| crystal | system | functional | remark | total Bader charge of the atoms that came from the gas (with the products adsorbed) [e] |
|---|---|---|---|---|
| amorphous SiO₂ with a surface F coverage of 4.1 nm⁻² | etch step (*O)SiF3 + CF2(g) → SiF3-CF2-*O (CF2 inserting into the Si-O back bond; once the site has reacted with 2 HF), initial-state d(Si–F) = 1.56, 1.57, 1.57 Å, d(Si–O) = 1.60 Å, broken bond 1.60 Å, 1.45 nm² surface cell | r²SCAN+rVV10 | one patch of a glass that a learned potential made; one site of one small amorphous model; the surface is metastable, as it has a lower form; charges from the smooth valence density | -0.11 |